Computed values

r²SCAN predicts that CoPt2Ni9 (space group P-3m1) (-1% biaxial strain in the (0001) plane) has a density of states within about 0.4 eV of the Fermi energy of 0.907 states/eV per atom, an electron spin polarization in an energy window around EF of -66.59 %, a highest spin moment of any atom of 1.997 μ_B, an energy relative to the unstrained structure of 3.443 meV per atom and an average of the two in-plane principal stresses (tension taken as positive) of -4.786 GPa.

GGA-PBEsol gives rhombohedral Zr₂Al₄C₅ (space group R3̄m) (ε_biax = +1.5% in the (101̄0) plane) a density of states within about 0.4 eV of the Fermi energy of 0.174 states/eV per atom, an energy relative to the unstrained structure of 6.459 meV per atom and an average of the two in-plane principal stresses (tension taken as positive) of 5.769 GPa.

r²SCAN gives monoclinic NiCo₃Zr₄Si₄ (space group Pm) (under +0.75% shear between [010] and [001]) a density of states within about 0.4 eV of the Fermi energy of 0.651 states/eV per atom, an energy relative to the unstrained structure of 0.328 meV per atom and a shearing stress of 0.958 GPa.

rev-vdW-DF2 gives trigonal Nb₃TiSe₈ (space group P3̄m1) (at the lattice parameters of TiNb₃S₈) a density of states within about 0.4 eV of the Fermi energy of 0.507 states/eV per atom.

GGA-PBEsol predicts that TaV3B4 (space group P-1) has a density of states within about 0.4 eV of the Fermi energy of 0.316 states/eV per atom and an energy relative to the Cm ordering of 1.457 meV per atom.

GGA-PBEsol predicts that triclinic NiAlMo₈Ti₂ (space group P1̄) has a density of states within about 0.4 eV of the Fermi energy of 0.969 states/eV per atom.

GGA-PBEsol predicts that triple perovskite Ta₂CoBa₃O₉ has a density of states within about 0.4 eV of the Fermi energy of 0.232 states/eV per atom, an electron spin polarization in an energy window around EF of -98.92 % and a highest spin moment of any atom of 2.584 μ_B.

TM gives trigonal Sc₃TeS₂ (space group P3̄m1) (ε_biax = -2.25% in the (0001) plane) a density of states within about 0.4 eV of the Fermi energy of 0.551 states/eV per atom.